{"compound": "Ru", "space_group": "P63/mmc", "system": "randomly placed Ge atoms on Ru sites, 3.1 per 100 lattice sites", "method": "DFT-PBEsol", "typical dNN(Ge–Ge) [Å]": 3.74, "typical separation of Ge from its nearest Ru neighbour [Å]": 2.63, "typical dNN(Ru–Ru) [Å]": 2.61}